DFT results

| formula | case | theory | remark | energy of formation from the perovskites, 0.75 SrZrO3 + 0.25 BaZrO3 [meV per formula unit] |
|---|---|---|---|---|
| perovskite-type SrZrO3 in which barium replaces 2 of the strontium atoms in 8 formula units | disorder modeled by one quasirandom supercell at zero stress | DFT (LDA) | not checked against measurements | 42.6 |